Task: estimate the r²SCAN result for an In atom (bonded to 5 O; to 6 O without the defect; 2.41 Å from the defect) at an O vacancy (charge +2; the missing O was bonded to 4 In; nearest metals In at 2.3 Å, In at 2.4 Å, In at 2.5 Å, In at 2.8 Å and Zn at 3.4 Å) in amorphous indium-zinc oxide (2:1 In:Zn) (remark: such values missed their lab check, which had only other elements; a learned potential made the glass; the sign means little, as η is near 1).
Answer: ¹¹⁵In quadrupolar coupling constant C_Q 182 MHz and electric field gradient asymmetry parameter 0.93

Task: estimate the ωB97M-V//ωB97X-D3(BJ) result for gaseous NbEt4 (name: tetraethylniobium) (remark: not checked against measurements).
Answer: adiabatic electron affinity (rearranged anion) 0.69 eV

Task: estimate the HSE06 + transition-state theory with a kT/h prefactor result for V_N near the SiO₂/Al₀.₂₅Ga₀.₇₅N interface on the polar faces of Al₀.₂₅Ga₀.₇₅N (0.7 Å into the Al0.25Ga0.75N from interface 2, the N face, (000-1), of Al0.25Ga0.75N against SiO2, total charge +2, reaction: H in the N vacancy → the vacancy + H on a nearby anion) (remark: one path at one site in one model; may include a change elsewhere in the stack; not checked against measurements).
Answer: log₁₀ of the forward reaction rate (s⁻¹) including zero-point energy at 125 °C -5.7 and log₁₀ of the forward reaction rate (s⁻¹) including zero-point energy at 400 °C 2.2

Q: What does r²SCAN on HSE06 geometries give for a Co substitutional on Ti in tetragonal TiSrO₃ (space group I4/mcm, #140) (charge -2, spin 3/2, about Ci symmetry, nucleus: Co with 6 O at 2.05 Å, part of the defect and with the most spin) (remark: some of the distortion may be the host's own)?
A: The spin density integrated over the atom's Voronoi cell is 2.676 electrons.

Task: estimate the r²SCAN result for a Zn atom (bonded to 5 O; 3.51 Å from the defect) at an O vacancy holding one H (charge -1; as H on metal; the missing O was bonded to 1 Ga and 2 Zn; nearest metals Ga at 1.8 Å, Zn at 1.9 Å, Zn at 2.5 Å, Ga at 2.9 Å and Zn at 3.4 Å) in amorphous 1:3:6 indium-gallium-zinc oxide (remark: such values missed their lab check; a learned potential made the glass; it may ionize in a larger cell; metals trap two of the electrons, and in HSE06 such forms are almost never as stable as charge +1).
Answer: ⁶⁷Zn quadrupole coupling constant (C_Q) 17.5 MHz and electric field gradient asymmetry parameter 0.62

Q: What does LAK on r²SCAN geometries give for ZnTe (F-43m) at a substitutional P doping level of 2.8×10²⁰ cm⁻³ (Te-site dopant fraction x = 1.56%) (without spin-orbit coupling, r2SCAN+rVV10 cell size and shape kept as before doping, periodically spaced neutral dopants) (remark: not checked against measurements)?
A: The calculated EC − EV of the undoped host is 2.135 eV.

Task: estimate the r²SCAN on r²SCAN+rVV10 geometries result for a Ti atom (in C6H18N3Ti; bonded to 3 N, and to 3 N of the surface) of reacted Ti(NMe2)4 (split into C6H18N3Ti (on N and Si) and C2H6N (on Si)) on bare β-Si3N4(0001) (coverage 0.67 per nm²) (remark: the surface is metastable, as it has a lower form; other products may be lower).
Answer: Q_Bader of Ti (ground state) 2.08 e

Task: estimate the r²SCAN on r²SCAN+rVV10 geometries result for a surface Cu atom (bonded to 9 Cu, and to Br of the adsorbate; 0.1 Å above the adsorbate-free surface's top heavy atom; one of 6 alike) beside reacted GaBr3 (split into BrGa (on Cu) and 2 × Br (on Cu)) on bare Cu(111) slab (adsorbate coverage of 1.14 per nm²) (remark: other products may be lower).
Answer: Q_Bader of Cu (ground state) 0.11 e, Bader atomic charge q(Cu) in the core-hole final state, hole charge counted 0.61 e and difference between the highest and lowest initial-state Cu 2p3/2 shifts of like atoms 0.08 eV

Q: What does DD-PBE0 on HSE06 geometries give for a Sc–Y defect pair (Sc(Al)–Y(Al)) in wurtzite AlN (space group P6₃mc, #186) (charge -1, spin 1/2, about C1 symmetry, nucleus: Sc with 4 N at 2.04 to 2.11 Å, part of the defect and with the most spin) (remark: not checked against measurements; the sign means little, as η is near 1)?
A: The ⁴⁵Sc quadrupolar coupling constant CQ is -16.8 MHz.

Task: estimate the LDA result for polar o-ZrO₂ co-doped with cation-site V (6.25%) and anion-site N (3.12%) (fully relaxed, one Zr₃₀V₂O₆₂N₂ SQS, uniform switching through the tetragonal P4_2/nmc structure) (remark: not checked against measurements).
Answer: ferroelectric switching energy barrier 45.5 meV per formula unit, E_reversed − E_initial (dopants fixed in place) 10.7 meV per formula unit and spontaneous polarisation along c, taken as half the switched charge 52.6 μC/cm²

Task: estimate the harmonic transition-state theory on optB88-vdW//rev-vdW-DF2 result for the reaction RhCl(CO)2* → RhCl(CO)* + CO* on Rh(211) precovered with 7.5 O per nm² (1.07 nm² cell) (remark: the same calculation in rev-vdW-DF2 missed its lab check on clean surfaces' barriers; the barrier may be too high, as the path starts above the reactants' lowest state; the layer rearranges into a higher form than its reference, and a lower one may exist; may be too fast, as any rise to the separated fragments isn't counted).
Answer: log10 of the unblocked reaction probability per gas-surface encounter at 300 °C (no blocking by the layer) 0.0

Q: What does r²SCAN on r²SCAN+rVV10 geometries give for a surface O atom (bonded to 2 Zr, and to In of the adsorbate; level with the adsorbate-free surface's top heavy atom) beside intact adsorbed InMe3 on bare m-ZrO₂(-111) surface (adsorbate coverage of 0.75 per nm²)?
A: The Q_Bader of O (ground state) is -1.28 e and the Bader atomic charge q(O) in the core-hole final state, hole charge counted is -0.80 e.

Q: What does RPBE give for a 2-atom Ti cluster on bare RuO2(110) (lowest form found, including any reaction with the surface) (remark: the same calculation in r2SCAN+rVV10 missed its lab check; it reacts with the surface, and a lower structure may well be missing; the slab's magnetism may be an artefact)?
A: The energy released per atom when isolated adatoms aggregate into the cluster (positive if exothermic) is 0.30 eV.

Task: estimate the dielectric-dependent range-separated hybrid r²SCAN result for OH on Se's site in free-standing monolayer SnSe (puckered) (remark: such values missed their lab check).
Answer: (1+/1-) charge transition level above the VBM 1.36 eV, (1+/1-) charge transition level below the CBM 0.83 eV and Fermi-level position of the +1/-1 charge-state transition, with the vacuum level as zero -3.72 eV

Task: estimate the optB86b-vdW result for a 3-layer stack of BN in Ab Bc Ca stacking (stacking listed bottom to top, anions in uppercase) (remark: not checked against measurements; this method probably binds layers somewhat too strongly).
Answer: binding energy per interface between layers 24.95 meV/Å^2

Q: What does rev-vdW-DF2 give for substitutional Pd on a top-layer site of the ferromagnetic Co(0001) surface (remark: this method missed its lab check on pure metals)?
A: The energy to replace one cobalt atom with palladium, using solid palladium and ferromagnetic solid cobalt as reservoirs is -0.27 eV and the energy of the impurity at this site relative to the same kind of site 4.0 Å deep (negative means more stable here) is -0.65 eV.

Q: What does HSE06 on r²SCAN geometries give for InAlP₂:Se (space group P-4m2) with Se substituting 6.25% of P, [Se_P] = 1.4×10²¹ cm⁻³ (atomically ordered alloy, neutral dopants on a regular lattice, r2SCAN cell of the dopant-free crystal, SOC off) (remark: this method missed its lab check)?
A: The optical effective mass for the same electron doping modeled by a rigid Fermi-level shift in the undoped host is 0.438 mₑ and the unscreened free-carrier plasma energy from rigid filling of the undoped host's conduction bands to the same electron concentration is 2.07 eV.

Task: estimate the ωB97M-V/SMD//B3LYP-D4 result for the second transition state (TS2) in the mechanism by which HF cleaves the Hf–O bond of Hf(OH)₃-OHf(OH)₃ (a cluster representing HfO₂) in water (6 further explicit waters, etchant at 1 mol/L, a path on which the metal first binds the new group; at this point: Hf-O breaks).
Answer: bond order (Wiberg) of the Hf–O linkage to the departing fragment 0.10, IAO net charge q(Hf) of the central atom 1.76 e and leaving O atom charge (IAO) -0.85 e

Task: estimate the LAK on r²SCAN geometries result for a metal with a share of the trapped electrons at an O vacancy (charge 0) in amorphous 1:1:4 indium-gallium-zinc oxide (remark: such values missed their lab check; a learned potential made the glass; some sites include a lasting rearrangement of the glass).
Answer: absolute ⁷¹Ga C_Q (mean of 12 sites where that metal is Ga) 17.6 MHz, ⁷¹Ga QCC magnitude (C_Q), min. of 12 sites where the metal is Ga 8.5 MHz, ⁷¹Ga QCC magnitude (C_Q), max. of 12 sites where the metal is Ga 34.8 MHz and SD (1σ) of absolute ⁷¹Ga C_Q values (12 Ga sites) 7.5 MHz

Q: What does r²SCAN give for Te on Cd's site in zinc-blende CdTe (space group F-43m) (charge +2, atom: Cd with 4 Te at 2.81 to 2.94 Å, 4.7 Å from the defect)?
A: The QTAIM atomic charge of Cd in the ground state is 0.59 e and the Cd Bader charge variation ΔQ with respect to the perfect lattice is -0.01 e.

Q: What does r²SCAN on HSE06 geometries give for a P–Sn defect pair (P(Si)–Sn(Si)) in α-quartz SiO₂ (space group P3₂21, #154) (charge 0, spin 1/2, about C1 symmetry, nucleus: O with 1 P at 1.49 Å and 1 Sn at 2.17 Å, 2.17 Å from the atom with the most spin) (remark: in a test radical the isotropic part was over 25% off the all-electron value)?
A: The ¹⁷O isotropic hyperfine coupling constant is -150 MHz and the anisotropic ¹⁷O hyperfine coupling constant b (A∥ = a + 2b) is -19.6 MHz.

Task: estimate the LC-ωPBE-D3(BJ)/SMD//B3LYP-D4 result for the reaction of the F⁻ anion with SiF₃–Ge(GeH₃)₃ (model compound for SiGe) that cleaves the Si–Ge linkage in water (plus 3 explicit H2O, etchant conc. 1 M, proceeding associatively) (remark: this method missed its lab check; no saddle was found, so a constrained structure stands in for it).
Answer: activation free energy from the separated reactants to the first transition state (Si–F bond formation) at 25 °C 35.4 kJ/mol

Task: estimate the LAK on r²SCAN geometries result for an O atom (of a hydroxyl; neighbours In at 2.18 Å (which has 6 O), In at 2.20 Å (6 O), In at 2.24 Å (6 O); H at 1.022 Å; 1.02 Å from the defect) at interstitial H (charge +1; as a hydroxyl; nearest metals In at 2.4 Å, In at 2.4 Å, In at 2.8 Å, In at 2.9 Å and In at 2.9 Å) in amorphous In-Ga oxide (In:Ga = 3:1) (remark: such values missed their lab check; a learned potential made the glass; the sign means little, as η is near 1).
Answer: electric quadrupole coupling constant C_Q of the O-17 nucleus -3.79 MHz and electric field gradient asymmetry parameter 0.79

Task: estimate the transition-state theory on r²SCAN+rVV10 result for the reaction P=O + H2 → P(H)-OH of one molecule with one P=O bond in phosphosilicate glass with one P to eight Si (modelled as Si32P4O74) (at one 1.45 Å bond picked as typical, with the attacked P bonded to O at 1.45, O at 1.57, O at 1.58 and O at 1.58 Å, and the double bond's O to 1 P) (remark: not checked against measurements; the glass is a bond-switching model; may be several orders of magnitude too high; no tunnelling or back reaction).
Answer: log10 of the rate constant in s⁻¹ from the pre-reaction complex at 25 °C -26.6 and log10 of the reaction rate per bond in s⁻¹ at 25 °C, in equilibrium with the gas at 1 bar -30.5

Q: What does r²SCAN give for an O atom (neighbours Zn at 1.81 Å (which has 3 O), Zn at 1.91 Å (4 O), Zn at 1.95 Å (4 O); 3.3 Å from the defect) at an O vacancy with one H 2.0 Å away (charge 0; as H on metal; the missing O was bonded to 4 Zn; the metals nearest to the vacant site are Zn at 1.9 Å, Zn at 1.9 Å, Zn at 2.3 Å, Zn at 2.4 Å and Zn at 3.4 Å) in amorphous indium-zinc oxide (1:5 In:Zn) (remark: not checked against measurements; a learned potential made the glass; it may ionize in a larger cell; this form is never the stable one in HSE06)?
A: The A_iso(¹⁷O) is -21.4 MHz, the smallest-magnitude ¹⁷O A-tensor principal component is -16.0 MHz, the intermediate-magnitude principal value of the ¹⁷O hyperfine tensor is -16.1 MHz and the principal ¹⁷O HFCC (largest in magnitude) is -32.1 MHz.

Q: What does RPBE ΔSCF on r²SCAN+rVV10 geometries give for a surface Ta atom (bonded to 4 N, and to C of the adsorbate; 0.7 Å below the adsorbate-free surface's top heavy atom; one of 2 alike) beside reacted CF (split into C (on N and Ta) and F (on Ta)) on uncovered, distorted (100) face of TaN in its cubic phase (adsorbate coverage of 0.65 per nm²) (remark: its lab check passed, but had no case like this; the thin slab distorts; the surface is metastable, as it has a lower form; the slab is probably too thin, so it may be 0.4 eV off; its calibration, in a metal, may not carry over; other products may be lower)?
A: The BE(Ta 4f7/2) relative to the Fermi edge with single-line experimental calibration is 23.49 eV.

Task: estimate the LAK on r²SCAN geometries result for an O atom (bonded to 2 In and 1 Zn; 3.17 Å from the defect) at an O vacancy (charge 0; the missing O was bonded to 1 In, 1 Ga and 2 Zn; nearest metals Ga at 1.5 Å, Zn at 1.7 Å, Zn at 2.1 Å, In at 2.4 Å and Zn at 3.4 Å) in amorphous 4:2:3 indium-gallium-zinc oxide (remark: such values missed their lab check; a learned potential made the glass).
Answer: electric quadrupole coupling constant C_Q of the O-17 nucleus 3.95 MHz

Task: estimate the HSE06 result for B on Si's site with added H near the interface of pseudomorphic Si0.75Ge0.25 on Si(001) (in the Si₀.₇₅Ge₀.₂₅, 3.4 Å away from interface 1) (remark: one site in one model; not checked against measurements).
Answer: passivation energy referenced to molecular H₂ (negative = exothermic, EF at mid-gap of Si₀.₇₅Ge₀.₂₅) 0.71 eV

Q: What does r²SCAN+rVV10 give for layered hexagonal (held flat) ZnO with Cd on 25% of the cation sites (clamped to the wurtzite phase's (0001) plane at 0% biaxial strain, one quasi-random Zn36Cd12O48 cell)?
A: The average QTAIM atomic charge of Zn is 1.30 e, the average QTAIM atomic charge of Cd is 1.23 e and the average QTAIM atomic charge of O is -1.28 e.

Task: estimate the ωB97X-D3(BJ) result for the gas-phase ligand exchange SnCl2 + SiH2I2 → SnClI + SiH2ClI.
Answer: S(TS) − S(separated reactants) at 298 K and 1 bar on the singlet spin surface -178.4 J/(mol K) and ΔZPVE from the separated reactants to the singlet TS 3.2 kJ/mol

Task: estimate the ωB97M-V//r²SCAN+rVV10 result for Ru(EtCp)2 adsorbed on a free monolayer of WS2 (molecular adsorption, coverage 0.72 nm⁻²) (remark: not checked against measurements).
Answer: E_ads (negative for stable adsorption) -0.84 eV

Q: What does one-shot HSE06 on r²SCAN+rVV10 orbitals and geometries give for a free-standing (110) film of 7 cation layers cut from tetragonal (P42/nmc) Hf0.5Zr0.5O2 (indexed on a 3.6 × 3.6 × 5.2 Å cell, Hf and Zr in alternate planes, bare) (remark: not checked against measurements; the film left that phase as it relaxed, and what it became depends on the search)?
A: The surface excess energy per unit area relative to the parent crystal, averaged over both sides is 1.001 J m⁻².